Simulation summary

r²SCAN gives Li2SmGdF8 in I-4 a magnetic moment at the gadolinium sites with the 4f moments of samarium omitted of 6.87 μB.